Calculated properties

Pd8SbSe2 [C2/m, monoclinic], Mössbauer hyperfine parameters of 121Sb; r²SCAN; Sb isomer shift relative to InSb: 1.02 mm/s; antimony nuclear quadrupole coupling e²Qq: 1.93 mm/s; main component Vzz of the EFG tensor at Sb: -4.40 ×10²¹ V/m²; EFG asymmetry parameter η at the Sb site: 0.06
HfRb2Sb2O6 [C2/m, monoclinic], Mössbauer hyperfine parameters of 121Sb; r2SCAN+rVV10; Sb isomer shift relative to InSb: -0.31 mm/s; antimony nuclear quadrupole coupling e²Qq: 14.71 mm/s; main component Vzz of the EFG tensor at Sb: -33.5 ×10²¹ V/m²; EFG asymmetry parameter η at the Sb site: 0.00
Ga2Sc5Sb [I4/mcm, tetragonal], Mössbauer hyperfine parameters of 121Sb; r²SCAN; Sb isomer shift relative to InSb: 1.91 mm/s; antimony nuclear quadrupole coupling e²Qq: -1.15 mm/s; main component Vzz of the EFG tensor at Sb: 2.62 ×10²¹ V/m²; EFG asymmetry parameter η at the Sb site: 0.00
Ba6SbSe2I3 [C2/m], 121Sb Mössbauer spectrum; r2SCAN+rVV10; Sb isomer shift relative to InSb: 1.13 mm/s; antimony nuclear quadrupole coupling e²Qq: -1.27 mm/s; main component Vzz of the EFG tensor at Sb: 2.89 ×10²¹ V/m²; EFG asymmetry parameter η at the Sb site: 0.06
Ba2Ca2BiSbO [I4mm], 121Sb Mössbauer spectrum; r2SCAN+rVV10; Sb isomer shift relative to InSb: 1.55 mm/s; antimony nuclear quadrupole coupling e²Qq: -1.15 mm/s; main component Vzz of the EFG tensor at Sb: 2.62 ×10²¹ V/m²; EFG asymmetry parameter η at the Sb site: 0.00
ScLaSb2 [R-3m, rhombohedral], Mössbauer hyperfine parameters of 121Sb; r2SCAN+rVV10; Sb isomer shift relative to InSb: 1.09 mm/s; antimony nuclear quadrupole coupling e²Qq: -0.36 mm/s; main component Vzz of the EFG tensor at Sb: 0.81 ×10²¹ V/m²; EFG asymmetry parameter η at the Sb site: 0.00
Sn3Pt4Sr2Sb [P-4m2, tetragonal], Mössbauer hyperfine parameters of 121Sb; r²SCAN; Sb isomer shift relative to InSb: 0.58 mm/s; antimony nuclear quadrupole coupling e²Qq: 6.34 mm/s; main component Vzz of the EFG tensor at Sb: -14.5 ×10²¹ V/m²; EFG asymmetry parameter η at the Sb site: 0.00
LaYSbO2 [I4mm], 121Sb Mössbauer spectrum; r²SCAN; Sb isomer shift relative to InSb: -0.48 mm/s; antimony nuclear quadrupole coupling e²Qq: 15.89 mm/s; main component Vzz of the EFG tensor at Sb: -36.2 ×10²¹ V/m²; EFG asymmetry parameter η at the Sb site: 0.00
Zn2YbSb2 [P-3m1, trigonal], Mössbauer hyperfine parameters of 121Sb; r2SCAN+rVV10; Sb isomer shift relative to InSb: 1.46 mm/s; antimony nuclear quadrupole coupling e²Qq: 1.89 mm/s; main component Vzz of the EFG tensor at Sb: -4.32 ×10²¹ V/m²; EFG asymmetry parameter η at the Sb site: 0.00
InRh8Sb2 [Immm, orthorhombic], Mössbauer hyperfine parameters of 121Sb; r²SCAN; Sb isomer shift relative to InSb: 2.38 mm/s; antimony nuclear quadrupole coupling e²Qq: 2.06 mm/s; main component Vzz of the EFG tensor at Sb: -4.70 ×10²¹ V/m²; EFG asymmetry parameter η at the Sb site: 0.37
SbAt3Cl8 [P-1, triclinic], Mössbauer hyperfine parameters of 121Sb; r2SCAN+rVV10; Sb isomer shift relative to InSb: 3.99 mm/s; antimony nuclear quadrupole coupling e²Qq: -5.05 mm/s; main component Vzz of the EFG tensor at Sb: 11.5 ×10²¹ V/m²; EFG asymmetry parameter η at the Sb site: 0.38
NaSbO2F2 [P21/c], 121Sb Mössbauer spectrum; r²SCAN; Sb isomer shift relative to InSb: 8.89 mm/s; antimony nuclear quadrupole coupling e²Qq: 3.83 mm/s; main component Vzz of the EFG tensor at Sb: -8.73 ×10²¹ V/m²; EFG asymmetry parameter η at the Sb site: 0.68
PdSb2O6 [P-31m, trigonal], Mössbauer hyperfine parameters of 121Sb; r²SCAN; Sb isomer shift relative to InSb: 7.73 mm/s; antimony nuclear quadrupole coupling e²Qq: -2.83 mm/s; main component Vzz of the EFG tensor at Sb: 6.44 ×10²¹ V/m²; EFG asymmetry parameter η at the Sb site: 0.00
half-Heusler ScNiSb [F-43m], 121Sb Mössbauer spectrum; r²SCAN; Sb isomer shift relative to InSb: 2.53 mm/s; antimony nuclear quadrupole coupling e²Qq: 0.00 mm/s
Sc3SbN2 [P6_3/mmc, hexagonal], Mössbauer hyperfine parameters of 121Sb; r²SCAN; Sb isomer shift relative to InSb: -0.27 mm/s; antimony nuclear quadrupole coupling e²Qq: 12.33 mm/s; main component Vzz of the EFG tensor at Sb: -28.1 ×10²¹ V/m²; EFG asymmetry parameter η at the Sb site: 0.00
PtCaSb [Pnma, orthorhombic], Mössbauer hyperfine parameters of 121Sb; r²SCAN; Sb isomer shift relative to InSb: 1.39 mm/s; antimony nuclear quadrupole coupling e²Qq: -4.30 mm/s; main component Vzz of the EFG tensor at Sb: 9.80 ×10²¹ V/m²; EFG asymmetry parameter η at the Sb site: 0.13
Pd6Ba2SbAs [R-3m, rhombohedral], Mössbauer hyperfine parameters of 121Sb; r²SCAN; Sb isomer shift relative to InSb: 2.76 mm/s; antimony nuclear quadrupole coupling e²Qq: 4.03 mm/s; main component Vzz of the EFG tensor at Sb: -9.19 ×10²¹ V/m²; EFG asymmetry parameter η at the Sb site: 0.00
ZnCaSrSbAs [Cmc2_1, orthorhombic], Mössbauer hyperfine parameters of 121Sb; r2SCAN+rVV10; Sb isomer shift relative to InSb: 1.28 mm/s; antimony nuclear quadrupole coupling e²Qq: 8.41 mm/s; main component Vzz of the EFG tensor at Sb: -19.2 ×10²¹ V/m²; EFG asymmetry parameter η at the Sb site: 0.73
Co2SrSbF8 [P-1, triclinic], Mössbauer hyperfine parameters of 121Sb; r²SCAN; Sb isomer shift relative to InSb: -13.19 mm/s; antimony nuclear quadrupole coupling e²Qq: -1.96 mm/s; main component Vzz of the EFG tensor at Sb: 4.46 ×10²¹ V/m²; EFG asymmetry parameter η at the Sb site: 0.95
FeCs4SbCl12 [P4/mmm, tetragonal], Mössbauer hyperfine parameters of 121Sb; r2SCAN+rVV10; Sb isomer shift relative to InSb: 4.50 mm/s; antimony nuclear quadrupole coupling e²Qq: 0.30 mm/s; main component Vzz of the EFG tensor at Sb: -0.68 ×10²¹ V/m²; EFG asymmetry parameter η at the Sb site: 0.00
CuSrSbTe3 [P2_1/m, monoclinic], Mössbauer hyperfine parameters of 121Sb; r2SCAN+rVV10; Sb isomer shift relative to InSb: -7.10 mm/s; antimony nuclear quadrupole coupling e²Qq: 2.73 mm/s; main component Vzz of the EFG tensor at Sb: -6.23 ×10²¹ V/m²; EFG asymmetry parameter η at the Sb site: 0.43
AcK2SbTe4 [P2/m, monoclinic], Mössbauer hyperfine parameters of 121Sb; r2SCAN+rVV10; Sb isomer shift relative to InSb: -7.26 mm/s; antimony nuclear quadrupole coupling e²Qq: 1.11 mm/s; main component Vzz of the EFG tensor at Sb: -2.52 ×10²¹ V/m²; EFG asymmetry parameter η at the Sb site: 0.73
Pd9AgSb2 [P4/mmm], 121Sb Mössbauer spectrum; r²SCAN; Sb isomer shift relative to InSb: 0.56 mm/s; antimony nuclear quadrupole coupling e²Qq: 1.10 mm/s; main component Vzz of the EFG tensor at Sb: -2.50 ×10²¹ V/m²; EFG asymmetry parameter η at the Sb site: 0.00
FeSbTe [Pmn2_1, orthorhombic], Mössbauer hyperfine parameters of 121Sb; r²SCAN; Sb isomer shift relative to InSb: -0.56 mm/s; antimony nuclear quadrupole coupling e²Qq: -12.25 mm/s; main component Vzz of the EFG tensor at Sb: 27.9 ×10²¹ V/m²; EFG asymmetry parameter η at the Sb site: 0.71